CoCu8 in I4/mmm was studied in PBEsol+DMFT at 600 K with a fixed double counting, where its proportion of states on the magnetic ions at the poorer edge of the DMFT band gap, defined as 0 if the gap is absent or set by a broad band equals 0.00 %.
WOsBe in Pnma was studied in r²SCAN, where its E_f equals 0.01 eV/atom.